Computed values

O interstitial migration in 3C-SiC (F-43m, #216) (net charge 0) was studied in HSE06 (remark: r2SCAN's barrier changed by +0.33 eV from the smaller supercell to the larger, so it may not be converged in the cell's size), where its migration barrier (in all three dimensions) equals 3.14 eV.
H in an interstitial position in Sr3GeO5 (P4/ncc, #130) was studied in DD-RSH-CAM, where its transition level above valence band (+1/-1) equals 4.90 eV and its transition level below conduction band (+1/-1) equals 1.41 eV.
Ba vacancy in Ba3NF3 (P21/m) (site 2e at 0.22 0.25 0.92, in equilibrium with the phases into which the crystal would decompose) was studied in r2SCAN with HSE06 band edges (remark: further charges may be stable), where its formation energy with Fermi level at valence band top (charge -1) equals 4.03 eV and its formation energy with Fermi level at valence band top (charge -2) equals 4.79 eV.
The Cd self-interstitial in CdZnTe2 (I-42d, #122) was studied in r2SCAN+rVV10 with HSE06 band edges (remark: further charges may be stable), where its unpaired electrons (charge +2) equals 0.00, its unpaired electrons (charge +1) equals 1 and its unpaired electrons (charge 0) equals 0.00.
Within r2SCAN with HSE06 band edges, Li incorporated on the Mg sublattice in MgP2O6 (C2/c, #15) (Wyckoff position 4c at (0.25, 0.25, 0)) (remark: further charges may be stable) is found to have a unpaired electrons (charge 0) of 1 and a unpaired electrons (charge -1) of 0.00.
Gd on La's site in La6WO12 (R-3) was studied in r2SCAN with HSE06 band edges (remark: further charges may be stable), where its zero phonon line (electron capture at charge +1) equals 3.67 eV, its relaxation energy (electron capture at charge +1) equals 1.30 eV, its mean phonon energy (electron capture at charge +1) equals 47 meV, its lower bound on the Huang Rhys factor (electron capture at charge +1) equals 27.5, its classical barrier to nonradiative capture (electron capture at charge +1) equals 1.07 eV and its emission peak if radiative (electron capture at charge +1) equals 2.36 eV.
Within r2SCAN, a (001)-oriented surface of LiBa2ReN4 (P2_1/m, #11) (top layer Ba, then LiN) is found to have a surface energy of 0.66 J/m2.
A S–vacancy defect pair (S_As–V_As) in cubic GaAs was studied in HSE06 (remark: S_As–v_As(-1) can rearrange into a lower defect; the host may rearrange around S_As–v_As(-1); S_As–v_As can rearrange into a lower defect; shallow levels aren't counted), where its lowest stable charge equals -1 e.
Cl incorporated on the S sublattice in HoCuS2 (Pnma, #62) (Wyckoff position 4c at (0.3, 0.25, 0.26)) was studied in r2SCAN with HSE06 band edges (remark: further charges may be stable; 4f levels left out), where its transition level above valence band (+1/-1) equals 2.56 eV and its transition level below conduction band (+1/-1) equals 0.07 eV.
Ho on Ga's site in Ga3AlO6 (R-3) (site 6c at 0 0 0.18, in the growth that favours it most) was studied in r2SCAN with HSE06 band edges, where its formation energy with Fermi level in mid gap equals 1.65 eV.
Within HSE06, P incorporated on the S sublattice in 2H-MoS2 (P6_3/mmc, #194) is found to have a net spin moment (charge -1) of 0 μB.
A (201)-oriented surface of Ca5MnO6 (C2/m, #12) (top layer a half layer of Mn, then O, from the bulk band edges) was studied in r2SCAN+U, where its ionization energy equals 3.72 eV.